Computed values

Al5P2AsN2 (space group I-4m2) was studied in GGA-PBEsol, where its volume equals 16 A^3/atom.
Co2SbAsTe2 (space group P2_1) was studied in r²SCAN, where its volume equals 19 A^3/atom.
Within TM, V3P (space group Pm-3n) is found to have a volume of 12 A^3/atom.
Ag4AuSn (space group C2) (uniaxially strained by -2.4% along [001]) was studied in GGA-PBEsol, where its volume equals 18 A^3/atom.
MgCu2In2S5 (space group Cm) (+3% biaxial strain parallel to (010)) was studied in r²SCAN, where its volume equals 22 A^3/atom.
Within LDA, Be3CdS3Se (space group R3m) is found to have a volume of 17 A^3/atom.
Within r²SCAN+D3(BJ), Zn2SnSe4 (space group I-42m) is found to have a volume of 25 A^3/atom.
GaAl4PAs4 (space group Imm2) (at 1.5 GPa) was studied in rMS-RPBEl, where its volume equals 22 A^3/atom.
NaRbO2 (space group Imm2) was studied in r²SCAN, where its volume equals 19 A^3/atom.
Sr2AlVO6 (space group Fm-3m) was studied in LDA, where its volume equals 10 A^3/atom.
Within rVV10, tetraarsenic triselenide (space group R-3m) is found to have a volume of 24 A^3/atom.
Y2PdSn (space group Amm2) was studied in SCAN, where its volume equals 25 A^3/atom.